DFT results

4H-SiC, Sr_{Si} center, site 2a, first coordination shell 4 × C, average site–C distance 1.88 Å by r²SCAN with HSE06 band edges (remark: the host's gap may be too narrow) -> (-1/-2) thermodynamic transition level above the valence band edge 1.95 eV, (-1/-2) thermodynamic transition level below the conduction band edge 1.19 eV
monoclinic HfO2 (space group P2_1/c), C_{O} center, Wyckoff position 4e, coordinated by 3 Hf and 1 O at an average distance of 2.19 Å by r²SCAN with HSE06 band edges (remark: an unsure finite-size correction; the host's gap may be too narrow) -> (+4/+3) thermodynamic transition level above the valence band edge 2.19 eV, (+4/+3) thermodynamic transition level below the conduction band edge 3.50 eV